Computed values

| Crystal | Case | Method | Remark | Result |
|---|---|---|---|---|
| gas-phase reaction Be(NEtMe)2 → Be(NEtMe) + NEtMe | - | r²SCAN-D4//PBE0-D3(BJ) | not checked against measurements | bond dissociation enthalpy at 298 K 396.9 kJ/mol |
| gas-phase reaction LaCp3(NMe3) → LaCp3 + NMe3 | - | PBE0-D3(BJ) | not checked against measurements | bond dissociation enthalpy at 298 K 71.2 kJ/mol; reaction entropy at 298 K and 1 bar 172 J/(mol K) |
| gas-phase reaction Zn(iPr-fmd)2 → Zn(iPr-fmd) + iPr-fmd | iPr-fmd: N,N'-diisopropylformamidinato | r²SCAN-D4//PBE0-D3(BJ) | not checked against measurements | bond dissociation enthalpy at 298 K 348.8 kJ/mol |
| gas-phase reaction Mg(iPr-amd)2 → Mg(iPr-amd) + iPr-amd | iPr-amd: N,N'-diisopropylacetamidinato | PBE0-D3(BJ) | not checked against measurements | bond dissociation enthalpy at 298 K 426.2 kJ/mol; reaction entropy at 298 K and 1 bar 214 J/(mol K) |
| the gas-phase reaction Al(mmp)3 → Al(mmp)2 + mmp | mmp: 1-methoxy-2-methyl-2-propoxo | ωB97M(2)//PBE0-D3(BJ) | not checked against measurements | bond dissociation enthalpy at 298 K 523.1 kJ/mol |
| the gas-phase reaction Zr(OMe)4(thf) → Zr(OMe)4 + THF | thf: tetrahydrofuran | PBE0-D3(BJ) | not checked against measurements | bond dissociation enthalpy at 298 K 43.7 kJ/mol; reaction entropy at 298 K and 1 bar 160 J/(mol K) |
| gas-phase reaction Zn(acac)2(NMe3) → Zn(acac)2 + NMe3 | acac: acetylacetonato | r²SCAN-D4//PBE0-D3(BJ) | not checked against measurements | bond dissociation enthalpy at 298 K 49.1 kJ/mol |
| gas-phase reaction Ni(MeCp)2 → Ni(MeCp) + MeCp | - | r²SCAN-D4//PBE0-D3(BJ) | not checked against measurements | bond dissociation enthalpy at 298 K 368.6 kJ/mol |
| gas-phase reaction NbCl4(NCO) → NbCl4 + NCO | - | ωB97M(2)//PBE0-D3(BJ) | not checked against measurements | bond dissociation enthalpy at 298 K 312.0 kJ/mol |
| gas-phase reaction TiCpI3 → TiCpI2 + I | - | CCSD(T)//PBE0-D3(BJ) | - | bond dissociation enthalpy at 298 K 228.0 kJ/mol |
| gas-phase reaction ZnCl(NH2) → Zn(NH2) + Cl | - | PBE0-D3(BJ) | - | bond dissociation enthalpy at 298 K 441.7 kJ/mol; reaction entropy at 298 K and 1 bar 129 J/(mol K) |
| gas-phase reaction Sc(EtCp)3 → Sc(EtCp)2 + EtCp | - | ωB97M(2)//PBE0-D3(BJ) | not checked against measurements | bond dissociation enthalpy at 298 K 313.2 kJ/mol |
| the gas-phase reaction Fe(CO)4(NH3) → Fe(CO)4 + NH3 | - | ωB97M(2)//PBE0-D3(BJ) | this method missed its lab check; far from the other functionals; a ground state's spin is unsure | bond dissociation enthalpy at 298 K 177.3 kJ/mol |
| gas-phase reaction SiH → Si + H | - | ωB97M-V//PBE0-D3(BJ) | - | bond dissociation enthalpy at 298 K 303.3 kJ/mol; Gibbs energy of reaction at 298 K and 1 bar 278 kJ/mol; Gibbs energy of reaction at 500 K and 1 bar 260 kJ/mol; Gibbs energy of reaction at 700 K and 1 bar 242 kJ/mol |
| gas-phase reaction SnCl3(O2CH) → SnCl3 + O2CH | - | PBE0-D3(BJ) | not checked against measurements | bond dissociation enthalpy at 298 K 323.7 kJ/mol; reaction entropy at 298 K and 1 bar 181 J/(mol K) |
| gas-phase reaction PtI3 → PtI2 + I | - | PBE0-D3(BJ) | not checked against measurements; spin-orbit coupling is treated only roughly | bond dissociation enthalpy at 298 K 134.3 kJ/mol; reaction entropy at 298 K and 1 bar 96 J/(mol K) |
| gas-phase reaction Sn(tBu)4 → Sn(tBu)3 + tBu | - | ωB97M(2)//PBE0-D3(BJ) | - | bond dissociation enthalpy at 298 K 250.1 kJ/mol |
| the gas-phase reaction GaCl2(OH) → GaCl(OH) + Cl | - | r²SCAN-D4//PBE0-D3(BJ) | not checked against measurements | bond dissociation enthalpy at 298 K 402.5 kJ/mol |
| the gas-phase reaction Ti(SiH3)(NMe2)3 → Ti(NMe2)3 + SiH3 | - | ωB97M-V//PBE0-D3(BJ) | not checked against measurements | bond dissociation enthalpy at 298 K 235.1 kJ/mol; Gibbs energy of reaction at 298 K and 1 bar 186 kJ/mol; Gibbs energy of reaction at 500 K and 1 bar 152 kJ/mol; Gibbs energy of reaction at 700 K and 1 bar 118 kJ/mol |
| gas-phase reaction SnH3I → SnH3 + I | - | r²SCAN-D4//PBE0-D3(BJ) | - | bond dissociation enthalpy at 298 K 263.2 kJ/mol |
| gas-phase reaction MoCl5(CO) → MoCl5 + CO | - | PBE0-D3(BJ) | this method missed its lab check | bond dissociation enthalpy at 298 K 36.0 kJ/mol; reaction entropy at 298 K and 1 bar 147 J/(mol K) |
| gas-phase reaction CuCl(PEt3) → CuCl + PEt3 | - | ωB97M-V//PBE0-D3(BJ) | this method missed its lab check; unsure, as CCSD(T) disagrees | bond dissociation enthalpy at 298 K 216.9 kJ/mol; Gibbs energy of reaction at 298 K and 1 bar 171 kJ/mol; Gibbs energy of reaction at 500 K and 1 bar 137 kJ/mol; Gibbs energy of reaction at 700 K and 1 bar 104 kJ/mol |
| gas-phase reaction SiH2(CO) → SiH2 + CO | - | r²SCAN-D4//PBE0-D3(BJ) | not checked against measurements | bond dissociation enthalpy at 298 K 151.3 kJ/mol |
| gas-phase reaction Ta(nPr)F4 → TaF4 + nPr | - | r²SCAN-D4//PBE0-D3(BJ) | - | bond dissociation enthalpy at 298 K 262.8 kJ/mol |
| gas-phase reaction Mo(CO)5(CNMe) → Mo(CO)4(CNMe) + CO | CNMe: methyl isocyanide | PBE0-D3(BJ) | this method missed its lab check | bond dissociation enthalpy at 298 K 169.9 kJ/mol; reaction entropy at 298 K and 1 bar 177 J/(mol K) |
| gas-phase reaction ZnMeCl → ZnCl + Me | - | ωB97M-V//PBE0-D3(BJ) | this method missed its lab check | bond dissociation enthalpy at 298 K 317.0 kJ/mol; Gibbs energy of reaction at 298 K and 1 bar 272 kJ/mol; Gibbs energy of reaction at 500 K and 1 bar 241 kJ/mol; Gibbs energy of reaction at 700 K and 1 bar 210 kJ/mol |
| gas-phase reaction TeMeCl → TeMe + Cl | - | r²SCAN-D4//PBE0-D3(BJ) | spin-orbit coupling is treated only roughly | bond dissociation enthalpy at 298 K 258.9 kJ/mol |
| gas-phase reaction TiCl3(dmae) → TiCl3 + dmae | dmae: 2-dimethylaminoethoxo | ωB97M-V//PBE0-D3(BJ) | not checked against measurements; unsure, as CCSD(T) disagrees | bond dissociation enthalpy at 298 K 410.1 kJ/mol; Gibbs energy of reaction at 298 K and 1 bar 346 kJ/mol; Gibbs energy of reaction at 500 K and 1 bar 302 kJ/mol; Gibbs energy of reaction at 700 K and 1 bar 260 kJ/mol |
| gas-phase reaction HfI(NMe2)3 → Hf(NMe2)3 + I | - | PBE0-D3(BJ) | not checked against measurements | bond dissociation enthalpy at 298 K 399.7 kJ/mol; reaction entropy at 298 K and 1 bar 141 J/(mol K) |
| gas-phase reaction FeCl2 → FeCl + Cl | - | PBE0-D3(BJ) | a ground state's spin is unsure | bond dissociation enthalpy at 298 K 470.2 kJ/mol; reaction entropy at 298 K and 1 bar 124 J/(mol K) |
| gas-phase reaction Cu(guan)2 → Cu(guan) + guan | guan: N,N'-diisopropyl-2-dimethylamidoguanidinato | ωB97M(2)//PBE0-D3(BJ) | not checked against measurements | bond dissociation enthalpy at 298 K 271.3 kJ/mol |
| the gas-phase reaction P(OtBu)3 → P(OtBu)2 + OtBu | - | r²SCAN-D4//PBE0-D3(BJ) | not checked against measurements | bond dissociation enthalpy at 298 K 351.1 kJ/mol |